formula	space group	system	method	remark	result
Na2PdH6	Fm-3m	-	r²SCAN+SOC	doubtful: it includes the strain energy of another functional's geometry	energy of formation -0.25 eV/atom
Bi2O2S	P-3m1	+1% biaxial strain in the (0001) plane	PBEsol	without LO-TO splitting	top optical phonon 379 cm-1
MgZn3O4	P-43m	-4.5% uniaxial strain along [001]	rigid-ion Morse (force field)	-	volume 11.7 Å³/atom
RbLiCaSe2	I-4m2	-	PET-OMAD-S (machine-learned potential)	-	bulk modulus 16 GPa
K2CoO2F	P-3m1	-	PET-OMat-S (machine-learned potential)	-	volume 13.4 Å³/atom
ZrSnS2Te2	P3m1	-	HSE12s	-	theoretical band gap 0.00 eV
SbOCl2Br	C2/m	-	rVV10	doubtful	hole mass (harmonic mean over directions) 1.757 m_e
MgCdS2	P-4m2	-3.6% biaxial strain in the (001) plane	PET-OMat-S+D3(BJ) (machine-learned potential)	-	volume 23.1 Å³/atom
Nb2Si	I4/mcm	-	PBEsol	without LO-TO splitting	top optical phonon 421 cm-1
Ta3VW2C3	P3m1	-	rev-vdW-DF2	-	volume 12.8 Å³/atom
V5Pt	C2/m	on the lattice of Ta5Pt	HSE06	-	theoretical band gap 0.00 eV
Nb2PtAu	Cmmm	-	MACE-MPA-0 (machine-learned potential)	-	shear modulus (Hill average) 80.95 GPa; Young's modulus (Hill average) 216.4 GPa; Poisson's ratio (Hill average) 0.337; longitudinal speed of sound in a polycrystal 4.825 km/s; transverse speed of sound in a polycrystal 2.396 km/s; elastic Debye temperature 311.3 K
LaIr2Al2	I4/mmm	-	vdW-DF	doubtful: it includes the strain energy of another functional's geometry	energy of formation -0.89 eV/atom
PdIn2	I4/mcm	+0.8% biaxial strain in the (100) plane	r²SCAN+rVV10+SOC	-	density of states within about 0.2 eV of the Fermi level 0.360 states/eV per atom
orthorhombic SiS2	Ibam	-2.25% uniaxial strain along [010], other dimensions held	r²SCAN+D4	-	theoretical band gap 3.14 eV
Ti3MoGe2	P4/mmm	-	PBEsol	doubtful: differences from other cells or methods may come from unequal k-meshes, smearings or other settings	phonon-limited resistivity at 300 K 67.0 μΩ cm